Simulation summary

PBE+D3(BJ) gives monoclinic ordered Sn0.5Ge0.5Se2 (P2/m) (-1% uniaxial strain along [001]) an atomic volume of 23.7 Å³/atom.

PET-MAD-S 1.6 (machine-learned potential) gives Ag5In4Sn (Cm) (-1% biaxial strain in the (010) plane) an atomic volume of 21.3 Å³/atom.

r²SCAN predicts that monoclinic Mg3Zn4O7 (Cm) (Cm order with 43% unlike pairs) has an atomic volume of 11.8 Å³/atom.

GGA-PBE predicts that A15 Ta3Si has an atomic volume of 16.8 Å³/atom.

GGA-PBE predicts that orthorhombic CoAgGe2 (Pmn2_1) has an atomic volume of 16.8 Å³/atom.

PET-OMat-S (machine-learned potential) predicts that monoclinic ReMoO6 (P2/m) has an atomic volume of 15.2 Å³/atom.

PET-OMat-S (machine-learned potential) predicts that CuNi3Sn2Bi (Cm) (+1% uniaxial strain along [001]) has an atomic volume of 17.5 Å³/atom.

DFT-LDA gives cubic Pb3NSb (Pm-3m) an atomic volume of 25.3 Å³/atom.